At the PBEsol level, a neutral As-on-Be antisite in SrBeAsH (P4/nmm) (32-atom cell) shows a theoretical electronic gap between occupied and empty levels of 0.000 eV. According to OFR2, Au(Ag) in LaAgO (P4/nmm) (substitution level 1/8) has a theoretical electronic gap between occupied and empty levels of 0.000 eV. At the HSE06 level, neutral V(H) (site 1 of 2) in HfSeH2 (R3m) (32-atom host supercell) shows a theoretical electronic gap between occupied and empty levels of 0.000 eV. According to DD-r²SCANH, Cu(Pb) in LiPbBr3 (P21/m) (substitution level 1/6) has a theoretical electronic gap between occupied and empty levels of 3.329 eV, a total magnetic moment per cell of 1 Bohr magnetons and a maximum local spin moment of 0.657 Bohr magnetons.